Computed values

amorphous HfO₂ with 6.7×10¹⁴ OH/cm², reaction OH* + toluidine → C7H8N* + H2O (toluidine = p-toluidine), 1.19 nm² cell, gas at 10 Pa
functional: transition-state theory on r2SCAN+rVV10
remark: not checked against measurements; one patch of a glass that a learned potential made
log10 of the rate constant of desorption of the gaseous product in s⁻¹ (250 °C): 8.2

amorphous SiO2 with 4.1 OH per nm², reaction [C7H5O2]* + MoCl5 → Cl* + [C7H5O2]MoCl4 at a full inhibitor layer of benzoic acid (bound by PhCOOH + OH* → C7H5O2* + H2O; 3.4 per nm²), 1.45 nm² cell, gas at 10 Pa
functional: transition-state theory on r2SCAN+rVV10
remark: not checked against measurements; one patch of a glass that a learned potential made; the slab has a lower form; with estimated vibrations
log10 of the rate constant of desorption of the gaseous product in s⁻¹ (400 °C): 11.9
log10 of the reaction probability per collision (400 °C): -16.2